Simulation summary

With optB88-vdW, we obtain for Na$_{4}$In$_{2}$PSb (No. 38) (on the lattice of Na4Ag2PSb) a calculated bandgap energy of 0.00 eV.

Calculations on LiC2HO2 (P-1) (-1.5% uniaxial strain along [100]) with r²SCAN yield a total (electronic + ionic) dielectric constant of 4.4.

Calculations on intermetallic Nb$_{3}$V (No. 63) with PBEsol yield a density of electronic states g(E) within roughly 0.2 eV on either side of the Fermi level of 1.477 states/eV per atom, a G$_{VRH}$ of 24.40 GPa, a VRH-averaged elastic modulus E of 70.08 GPa, an isotropic Poisson ratio (VRH) of 0.436, a longitudinal sound velocity v$_{l}$ (polycrystalline) of 5.079 km s⁻¹ and a polycrystalline shear wave velocity of 1.711 km s⁻¹.

Calculations on GaAl$_{2}$P$_{2}$Sb (No. 44) with PBEsol0 yield a calculated bandgap energy of 2.06 eV.

With PET-OMat-S (machine-learned potential), we obtain for Rb$_{3}$K$_{3}$TeS$_{2}$Se$_{3}$ (No. 146) (+1.5% uniaxial strain along [1-100]) a strain energy per atom of 0.490 meV per atom and a longitudinal stress in uniaxial tension (+) or compression (−) of 0.274 GPa.

Calculations on SrCu$_{2}$GeP (No. 107) with PBEsol (remark: without LO-TO splitting) yield an ω$_{max}$(Γ) of 291 cm^-1.

With SevenNet-l3i5 (machine-learned potential), we obtain for AuAsO$_{2}$ (No. 11) (remark: doubtful: it relaxed to a cell whose proportions differ from the given one's by over 8%) a volume of 16.5 Å³ per atom.

Calculations on Sr2PtZn3 (R-3m) with r²SCAN yield a formation enthalpy of -0.40 eV atom⁻¹.

Calculations on rock-salt CdSe (+2% biaxial strain in the (001) plane) with r²SCAN yield a lowest zone-center optical phonon frequency (negative if imaginary) of 54.72 cm^-1.

With HSE06, we obtain for Ge$_{3}$C (No. 166) (+2.4% biaxial strain in the (0001) plane, other dimensions held) a density of electronic states g(E) within roughly 0.2 eV on either side of the Fermi level of 0.060 states/eV per atom, a strain energy per atom of 14.01 meV per atom and an average in-plane normal stress (+ tensile, − compressive) of 5.149 GPa.

Calculations on SnSiGe$_{2}$ (No. 156) with r²SCAN yield an a-axis length of 4.108 Å, a c of 6.818 Å, a ρ of 4.866 g/cc, an average nearest-neighbor distance of 2.499 Å, a shortest bond length from Si to its first coordination sphere of 2.485 Å and a d$_{max}$ from Si to its first coordination shell of 2.609 Å.

Calculations on intermetallic Pd$_{3}$PtAu$_{2}$In$_{6}$ (No. 71) with LDA (remark: doubtful: it includes the strain energy of another functional's geometry) yield a mixing enthalpy with respect to Fm$\bar{3}$m PdPtIn$_{2}$ and Fm$\bar{3}$m PdAuIn$_{2}$ of -7.396 meV per atom.

Calculations on Si$_{2}$TeS$_{3}$ (No. 5) with HSE06 yield a calculated bandgap energy of 3.09 eV.

Calculations on chalcopyrite CdGeAs$_{2}$ (No. 122) (+1.5% uniaxial strain along [110]) with PBEsol yield a lowest zone-center optical phonon frequency (negative if imaginary) of 41.79 cm^-1.

With PET-OMat-S (machine-learned potential), we obtain for CsLiZnTe$_{2}$ (cesium lithium zinc telluride) (No. 119) an incompressibility of 18 GPa.

Calculations on Ca$_{2}$Mg$_{4}$TeS$_{5}$ (No. 12) with PBEsol yield an average distance between S and its 6 nearest neighbours of 2.715 Å and an average distance between Te and its 6 nearest neighbours of 2.834 Å.

Calculations on SrCa$_{3}$Au$_{4}$P$_{4}$ (strontium calcium gold phosphide) (No. 12) with r²SCAN yield a formation enthalpy of -1.02 eV atom⁻¹.

Calculations on HfNi$_{2}$P$_{2}$ (hafnium nickel phosphide) (No. 139) with PBEsol yield a density of electronic states g(E) within roughly 0.2 eV on either side of the Fermi level of 0.353 states/eV per atom, a G$_{VRH}$ of 46.23 GPa, a VRH-averaged elastic modulus E of 128.7 GPa, an elastic stiffness c11 of 319.1 GPa, an elastic stiffness c12 of 108.8 GPa and an elastic stiffness c13 of 168.1 GPa.

Calculations on Ti$_{3}$Cu$_{3}$SiGe$_{2}$ (No. 189) with HSE06 yield a volume of 14.1 Å³ per atom.

With PBEsol+DMFT, we obtain for intermetallic Ni$_{2}$Ga$_{2}$Sn (No. 164) (-4.5% biaxial strain in the (0001) plane, other dimensions held) a maximum PM-phase persistent d-shell moment of 0.021 μB, an instantaneous d-shell moment (maximum over sites) of 0.929 μB and a m*/m$_{band}$ of 1.093.

Calculations on SnSi$_{2}$ (tin silicide) (No. 119) (+2% biaxial strain in the (001) plane) with PBEsol yield a strain energy per atom of 6.713 meV per atom and an average in-plane normal stress (+ tensile, − compressive) of 2.221 GPa.

Calculations on BaSeBr (No. 71) (-4.5% uniaxial strain along [010]) with r²SCAN yield a d$_{max}$ from Se to its first coordination shell of 2.405 Å and a mean lateral strain ε$_{lat}$ of 1.387 %.

Calculations on LiNaMoO$_{4}$ (lithium sodium molybdenum oxide) (No. 82) with DD-r²SCANH yield a calculated minimum direct band gap of 8.594 eV.

Calculations on W$_{2}$V$_{2}$SSe$_{7}$ (No. 156) (on the lattice of W2Mo2SSe7) with rVV10 yield a magnetic moment per atom of 0.15 μ_B/atom.